Formula  Space group  Method  Result
CoCuAl2  P4/mmm, #123  vdW-DF-cx  density of states within about 0.4 eV of the Fermi level 0.470 states/eV per atom; largest spin moment on one atom 0.000 μB
Ni3AgIn8  P422  DFT (PBE)  density of states within about 0.4 eV of the Fermi level 0.502 states/eV per atom; energy of mixing from AgIn2 and NiIn2 in the I4/mcm structure 20.52 meV/atom